DFT results

Bi3SbTe6, sheet; GGA-PBE; energy of mixing from Sb2Te3 and Bi2Te3 as such sheets: 2.983 meV/atom